Calculated properties

1. α-quartz silica, H_i-F_i associate, charge state +1, total spin 1/2, approximate point group C1: HSE (remark: HSE06, which gave the structure, may spread the hole too far) total spin-up minus spin-down population of the F atoms 0.14 electrons, total spin-up minus spin-down population of the H atoms 0.00 electrons, total spin-up minus spin-down population of the O atoms 0.88 electrons, total spin-up minus spin-down population of the Si atoms -0.02 electrons